First-principles data

Compound & Symmetry & Case & Functional & Result \\
\hline
CsRbAgInCl6 & F-43m & - & PBEsol & volume 27.7 Å^3/atom \\
PtReS4 & P2/m & at a pressure of 2 GPa & r2SCAN+rVV10 & density of states N(E) averaged over approximately E_F ± 0.2 eV 0.501 states/eV per atom \\